Calculated properties

GGA-PBE run on lanthanum lutetium oxide [No. 156], substitutional Ca impurity at the Lu site (CaLu), substituted fraction x = 1/6 finished: substitution energy E_sub = 3.7 eV
GGA-PBEsol run on KCu4S3 [P4/mmm], Se substituting for S (8-fold site), 1 in 12 finished: substitution energy E_sub = 0.2 eV
DFT-LDA run on cubic perovskite cesium calcium chloride, substitutional Na impurity at the Ca site (NaCa), substituted fraction x = 1/7 finished: substitution energy E_sub = 5.0 eV
PET-OMat-S (machine-learned potential) run on IrPt3Si4 [No. 6], substitutional Co impurity at the Ir site (CoIr), substituted fraction x = 1/4 finished: substitution energy E_sub = 0.5 eV
SevenNet-0 (machine-learned potential) run on Al10MoW [No. 149], substitutional In impurity at the Al site (InAl) (site 5 of 5), substituted fraction x = 1/30 finished: substitution energy E_sub = 1.1 eV
PET-OMat-S (machine-learned potential) run on AlIn4P5 [No. 8], substitutional Pb impurity at the In site (PbIn) (site 2 of 4), substituted fraction x = 1/12 finished: substitution energy E_sub = 1.3 eV
RPBE+D3 run on Al3GaO6 [R3], Sn substituting for Al (site 2 of 3), 1 in 12 (remark: doubtful: it includes the strain energy of another functional's geometry) finished: substitution energy E_sub = 6.3 eV
GGA-PBEsol run on Hf3SSe5, substitutional As impurity at the S site (AsS) in a sheet, substituted fraction x = 1/4 finished: substitution energy E_sub = 2.4 eV